{"formula": "PdTa2Te2SSe3", "case": "2D sheet", "xc": "MACE-MPA-0 (machine-learned potential)", "energy of mixing from PdTa2S3Se3 and PdTa2Te3Se3 as such sheets [meV/atom]": -0.757}
{"formula": "PdTa2TeS2Se3", "case": "sheet", "xc": "MACE-MPA-0 (machine-learned potential)", "energy of mixing from PdTa2S3Se3 and PdTa2Te3Se3 as such sheets [meV/atom]": 10.27}